DFT results

Task: estimate the DFT (r2SCAN) result for InAlPSb (Pm).
Answer: heat of formation -0.34 eV/atom

Q: What does N12 give for Sr2SnS3Se (Ama2)?
A: The average volume per atom is 27.6 A^3/atom.

Task: estimate the MACE-MPA-0 (machine-learned potential) result for Ce2O2Se (P-3m1) (in the Yb2O2Se lattice) (remark: doubtful: it relaxed to a cell whose proportions differ from the given one's by over 8%; without LO-TO splitting).
Answer: highest-frequency Γ mode without LO–TO splitting 361 cm^-1

Q: What does DFT (r2SCAN) give for Hf2ZrRh6Ga3 (Immm)?
A: The calculated density is 11.48 g/cm3, the nearest-neighbor distance averaged over all atoms is 2.717 Å, the lattice constant a is 4.211 Å, the lattice parameter b is 6.927 Å, the c-axis length is 12.64 Å and the mean separation ⟨d⟩ between hafnium and its 12 closest neighbors is 2.806 Å.